First-principles data

clean Cu(111), ordered monolayer of the thiol C6H6S (R-SH → RS* + ½ H2, R = phenyl), Γ = 4.55 molecules nm⁻², 2/cell
functional: optB88-vdW on rev-vdW-DF2 geometries
remark: this kind of calculation missed its lab check; without the metal adatoms that real thiolates bind; such changes were mostly too negative; noisy by about 0.05 eV
coating-induced work function change: -1.23 eV

pristine m-HfO₂(1̄11), ordered monolayer of the phosphonic acid C4H11O3P (R-PO(OH)2 → RPO3H* + H*, R = butyl, H* on a surface anion), Γ = 4.58 molecules nm⁻², 2/cell
functional: BEEF-vdW on rev-vdW-DF2 geometries
remark: this kind of calculation missed its lab check; such changes were mostly too negative; a proton has passed between the heads, so the equation gives their average form
surface-dipole contribution to the work function change on coating (vacuum-level step, no band bending): -1.32 eV

clean W(110), ordered monolayer of the phosphonic acid C11H25O4P (R-PO(OH)2 → RPO3H* + ½ H2, R = 11-hydroxyundecyl), Γ = 4.72 molecules nm⁻², 1/cell
functional: BEEF-vdW on rev-vdW-DF2 geometries
remark: this kind of calculation missed its lab check; such changes were mostly too negative
coating-induced work function change: -3.10 eV

α-cristobalite SiO2(101) with 4.9 single silanols per nm², ordered monolayer of the silanetriol C8H20O3Si (O-H* + R-Si(OH)3 → O-Si(OH)2R* + H2O, R = octyl), 4.9 molecules per nm², 2 per cell
functional: rev-vdW-DF2
remark: this kind of calculation missed its lab check; such changes were mostly too negative; the silanes aren't cross-linked
surface-dipole contribution to the work function change on coating (vacuum-level step, no band bending): -0.20 eV